Simulation summary

Within r²SCANh, CuPdO<sub>3</sub> [Cmmm] is found to have a volume of 10.4 Å³/atom.
Pt2CuB [P6_3/mmc] was studied in r²SCAN, where its volume equals 12.7 Å³/atom.
Within r²SCAN, AlZr<sub>2</sub>SiTe<sub>2</sub> [P-4m2] is found to have a volume of 21.7 Å³/atom.
Within r²SCAN, BiNb<sub>9</sub>O<sub>25</sub> [I-4] is found to have a volume of 13.8 Å³/atom.
Ca<sub>7</sub>AgGe<sub>7</sub>(PF<sub>6</sub>)F<sub>42</sub> [R3] was studied in r²SCAN, where its volume equals 13.9 Å³/atom.
Within r²SCAN, ZnRhO<sub>3</sub> [C2/m] is found to have a volume of 11.2 Å³/atom.
TaAl2B4 [R-3m] was studied in r²SCAN, where its volume equals 10.0 Å³/atom.
Within r²SCAN, Cs<sub>8</sub>(NO<sub>2</sub>)(N<sub>3</sub>)<sub>7</sub> [Pc] is found to have a volume of 21.6 Å³/atom.
K<sub>16</sub>Ti<sub>15</sub>OsS<sub>40</sub> [P1] was studied in r²SCANh, where its volume equals 24.1 Å³/atom.
Within r²SCAN, LiBaAl3N4 [P42/m] is found to have a volume of 12.1 Å³/atom.
HfRuIrIn [P6<sub>3</sub>mc] was studied in r²SCAN, where its volume equals 18.1 Å³/atom.
gallium molybdate [R-3c] was studied in r²SCAN+U, where its volume equals 17.0 Å³/atom.